First-principles data

## CoMn in P6̄m2, hexagonal, (112̄0) surface, 7.3 Å film
WC results
remark: doubtful
near-Fermi-level density of states (DOS, window half-width ≈ 0.2 eV): 1.972 states/eV per atom

## NbNiSi in F4̄3m, cubic
PBE+rVV10L results
near-Fermi-level density of states (DOS, window half-width ≈ 0.2 eV): 0.896 states/eV per atom
avg. Fermi velocity vF: 3.234 10⁵ m/s